Simulation summary

PbGe2Br6 (space group R-3m, #166), neutral lithium interstitial, 36-atom simulation cell | HLE16 (remark: doubtful) | M_tot per cell: 0.247 μB | maximum site-projected spin moment: 0.029 μB
Na2TlInS4 (space group P2/m, #10), neutral sodium vacancy defect (site 2 of 2), 32-atom simulation cell | DFT-LDA (remark: doubtful: the moment doesn't fit the electron count, so bands are partly filled on this k-mesh) | M_tot per cell: 0.785 μB | maximum site-projected spin moment: 0.081 μB